{"formula": "Ba₂CuZn", "sg": "R3m", "case": "at p = 1.5 GPa", "xc": "r2SCAN+D3(BJ)", "density of states within about 0.2 eV of the Fermi energy [states/eV per atom]": 0.865, "average band velocity magnitude at E_F [10⁵ m/s]": 3.820}
{"formula": "Nb₄N₂SnS", "sg": "P6̄m2", "case": "cell parameters taken from Nb₄B₂SnS", "xc": "TM", "density of states within about 0.2 eV of the Fermi energy [states/eV per atom]": 0.757}